First-principles data

With r2SCAN on r2SCAN+rVV10 geometries, we obtain for an unsupported 6-cation-layer (111) slab cleaved from ferroelectric o-ZrO2 (Pca21) (polar axis c, with 1 × (OH⁻ added on the positive face and H⁺ added on the negative face), doped with 1 Al for Zr and 1 interstitial H per 46 Å² cell, dopants in the outermost cation layer at the polarization's negative face) (remark: the same calculation in r2SCAN+rVV10 missed its lab check; includes a lasting rearrangement of the host) a solute segregation energy E_segr from the film's mid-thickness (negative for favourable segregation) of -1.126 eV per Al.